Calculated properties

Task: estimate the PBE0-D3(BJ)//ωB97X-D3(BJ) result for the reactant complex of the gas-phase protolysis Ta(OH)2I3 + H2O → Ta(OH)3I2 + HI (singlet) (remark: not checked against measurements).
Answer: relative enthalpy at 298 K (vs. separated reactants) -60.1 kJ/mol